DFT results

crystal & space group & system & experiment & method & remark & result \\
\hline
Fe5Pt3 & C2/m & - & - & GGA-PBEsol & - & lattice parameter a 9.122 Å; b 5.300 Å; cell length c 4.565 Å; ρ_calc 13.76 g/cc; average nearest-neighbour interatomic distance 2.619 Å; cell angle beta (conventional cell) 109.0 ° \\
tetragonal GaScAg₂S₄ & I4̄2m & - & - & WC & doubtful: it includes the strain energy of another functional's geometry & ΔEf -0.79 eV per atom \\
trigonal Al₂In₃BP₆ & P3m1 & - & - & r2SCAN0 & - & calculated direct band gap 1.403 eV \\
Hf3Pd4Si4 & Immm & - & - & r2SCAN+rVV10 & - & calculated bandgap energy 0.00 eV \\
CaMnF6 & P312 & - & - & PBEsol+DMFT & - & largest local d moment surviving at long times in the paramagnet 2.955 Bohr magnetons; max. d-shell μ_inst 3.105 Bohr magnetons \\
Sr2PI & R-3m & on the lattice of Sr2AsI & - & TASK & - & me* 0.51 m_0 \\
cinnabar-type HgSe & P3₂21 & sheared by +3.6% between the [112̄0] and [11̄00] axes & unstrained HgSe (zinc blende, F-43m): hole mass = 0.78 m_e (single value) & TASK & - & harmonic average of the effective mass of holes over crystal directions 0.875 m_0; median of the optical transition energies 4.367 eV \\
trigonal Zn₂Au₂Ba₃P₄ & P3̄m1 & at 2 GPa & - & v2-sregTM & - & DOS within ~0.4 eV of EF 0.183 states/eV per atom \\
orthorhombic MnCoFe & Pnma & uniaxial [010] strain of +2% & - & optB86b-vdW & - & DOS within ~0.4 eV of EF 1.323 states/eV per atom \\
monoclinic AlAg₈ & C2/m & - & - & GGA-PBEsol & doubtful & DOS within ~0.2 eV of EF 0.250 states/eV per atom \\
tetragonal InPt₂U & I4/mmm & under biaxial strain of +2% in the (001) plane & - & GGA-PBEsol & - & DOS within ~0.4 eV of EF 1.676 states/eV per atom; maximum atom-resolved spin moment 1.484 Bohr magnetons; strain-induced change in total energy 8.772 meV/atom; half-trace of the in-plane stress tensor (compression negative) 3.582 GPa \\
cubic AlCoMn₂ & F4̄3m & under biaxial strain of +1.5% in the (110) plane & - & SCAN & - & maximum atom-resolved spin moment 3.613 Bohr magnetons \\
PbGe2SSe2 & Imm2 & - & - & MACE-MPA-0 (machine-learned potential) & - & ΔEf -0.30 eV per atom \\
orthorhombic Sn₂In₃IrScY₂ & Amm2 & - & - & MS-PBEl & doubtful: it includes the strain energy of another functional's geometry & ΔEf -0.67 eV per atom \\
orthorhombic Mg₂PbSe₂Te & Immm & uniaxial [001] strain of +1.5% & - & r²SCAN & - & me* 0.32 m_0 \\
monoclinic C₂H₆Cd & P2₁/c & - & - & DD-RSH-CAM & - & calculated direct band gap 6.599 eV \\